{"formula": "Ba2ScInSnO3", "sg": "P4/nmm", "case": "(102) surface", "xc": "DFT (r2SCAN)", "surface energy [J/m²]": 0.56}
{"formula": "(051)-oriented orthorhombic La2 Th1 surface", "sg": "Immm, No. 71", "xc": "r²SCAN+rVV10", "surface energy [J/m²]": 0.99}
{"formula": "(100)-oriented orthorhombic S3 Sc1 Y1 surface", "sg": "Pnma, No. 62", "xc": "DFT (r2SCAN)", "surface energy [J/m²]": 0.84}
{"formula": "(201)-oriented tetragonal B2 Ta2 W1 surface", "sg": "P4/mbm, No. 127", "xc": "DFT (r2SCAN)", "surface energy [J/m²]": 3.39}
{"formula": "(110)-oriented monoclinic Ag2 In2 S1 Te3 surface", "sg": "C2, No. 5", "xc": "r²SCAN+rVV10", "surface energy [J/m²]": 0.40}
{"formula": "(102)-oriented anatase-type zirconium dioxide surface", "xc": "DFT (r2SCAN)", "surface energy [J/m²]": 1.22, "lab value": "ZrO2 (phase not stated): mean surface energy = 0.6 J/m²"}
{"formula": "(210)-oriented tetragonal Co1 Fe1 N1 surface", "sg": "P4mm, No. 99", "xc": "DFT (r2SCAN)", "surface energy [J/m²]": 1.44}
{"formula": "(011)-oriented monoclinic Ag1 Ca2 O6 Re1 surface", "sg": "P21/c, No. 14", "xc": "DFT (r2SCAN)", "surface energy [J/m²]": 0.76}
{"formula": "Dy15AsO24", "sg": "P1", "case": "(010) surface", "xc": "DFT (r2SCAN)", "surface energy [J/m²]": 1.10}
{"formula": "(311)-oriented monoclinic Ge2 Zr5 surface", "sg": "C2/c, No. 15", "xc": "DFT (r2SCAN)", "surface energy [J/m²]": 1.81}
{"formula": "(110)-oriented tetragonal O17 Ra9 Sn4 surface", "sg": "I-4, No. 82", "case": "another cut", "xc": "DFT (r2SCAN)", "surface energy [J/m²]": 0.68}
{"formula": "Al2GeTe", "sg": "I-42d", "case": "(110) surface", "xc": "r²SCAN+rVV10", "surface energy [J/m²]": 0.79}
{"formula": "Ca2ThF6", "sg": "P63/mmc", "case": "(11-21) surface", "xc": "r²SCAN+rVV10", "remark": "may be polar", "surface energy [J/m²]": 0.65}
{"formula": "(102)-oriented tetragonal Cu2 Ir1 Rh1 surface", "sg": "P4mm, No. 99", "xc": "DFT (r2SCAN)", "surface energy [J/m²]": 2.02}
{"formula": "(02-21)-oriented rhombohedral Al1 Ca1 O6 Sr1 Ta1 surface", "sg": "R3, No. 146", "xc": "DFT (r2SCAN)", "surface energy [J/m²]": 1.46}
{"formula": "Co2VSi", "sg": "Fm-3m", "case": "(110) surface", "xc": "DFT (r2SCAN)", "surface energy [J/m²]": 2.46}
{"formula": "LaScO3", "sg": "R3c", "case": "(02-21) surface", "xc": "DFT (r2SCAN)", "surface energy [J/m²]": 1.43}
{"formula": "(131)-oriented orthorhombic Ca1 Ni1 Si2 surface", "sg": "Cmcm, No. 63", "case": "no spin", "xc": "DFT (r2SCAN)", "surface energy [J/m²]": 1.20}
{"formula": "BaLa2ZnTe5", "sg": "I4/mcm", "case": "(112) surface", "xc": "DFT (r2SCAN)", "remark": "perhaps lowered by a distortion", "surface energy [J/m²]": 0.54}
{"formula": "(100)-oriented orthorhombic Er3 N1 Zn1 surface", "sg": "Pnma, No. 62", "xc": "DFT (r2SCAN)", "surface energy [J/m²]": 1.45}
{"formula": "(110)-oriented cubic ordered Ta1.5Nb0.5Ni surface", "sg": "Fd-3m, No. 227", "case": "no spin", "xc": "DFT (r2SCAN)", "surface energy [J/m²]": 2.48}
{"formula": "CsTiTa2S6", "sg": "P-62m", "case": "(0001) surface", "xc": "DFT (r2SCAN)", "surface energy [J/m²]": 0.24}
{"formula": "(011)-oriented orthorhombic Li1 N2 Na1 Sn2 surface", "sg": "Pmc21, No. 26", "xc": "r²SCAN+rVV10", "remark": "may be polar", "surface energy [J/m²]": 0.92}
{"formula": "Y3Ge2", "sg": "R-3", "case": "(10-11) surface", "xc": "DFT-PBEsol", "surface energy [J/m²]": 1.16}
{"formula": "(10-2)-oriented monoclinic As1 B1 Ca1 O5 surface", "sg": "P21/c, No. 14", "xc": "DFT (r2SCAN)", "surface energy [J/m²]": 0.38}
{"formula": "(101)-oriented tetragonal Al2 Cu1 N4 P1 surface", "sg": "I-42m, No. 121", "xc": "DFT (r2SCAN)", "remark": "may be polar", "surface energy [J/m²]": 2.57}
{"formula": "Cs4AsF3", "sg": "Cmcm", "case": "(151) surface", "xc": "r²SCAN+rVV10", "surface energy [J/m²]": 0.22}
{"formula": "(11-20)-oriented rhombohedral Cu1 Pt7 Y6 surface", "sg": "R-3, No. 148", "xc": "DFT (r2SCAN)", "surface energy [J/m²]": 1.24}
{"formula": "(210)-oriented orthorhombic F5 Rb1 Si1 surface", "sg": "P212121, No. 19", "xc": "r²SCAN+rVV10", "surface energy [J/m²]": 0.26}
{"formula": "(2-1-16)-oriented rhombohedral Ni6 O9 V2 surface", "sg": "R-3, No. 148", "xc": "DFT (r2SCAN)", "surface energy [J/m²]": 1.11}
{"formula": "(10-10)-oriented hexagonal Al9 Co2 La1 surface", "sg": "P6/mmm, No. 191", "case": "no spin", "xc": "DFT (r2SCAN)", "surface energy [J/m²]": 1.35}
{"formula": "(010)-oriented orthorhombic Cu2 O5 Sc2 surface", "sg": "Pna21, No. 33", "xc": "r²SCAN+U", "surface energy [J/m²]": 1.24}